Calculated properties

At the rev-vdW-DF2 level, Ta2TiSnS8 (P-1) shows a formation energy from the elements of -1.07 eV atom⁻¹. At the PBEsol level, K2HgSiSe4 (I-42m) (uniaxial [001] strain of +2.4%, laterally clamped) shows a softest optical mode frequency at q = 0 (negative if unstable) of 38.08 cm⁻¹, an average electronic part of the relative permittivity of 5.943, an orientationally averaged refractive index in the long-wavelength limit of 2.438 and a refractive index difference ne − no of 0.513.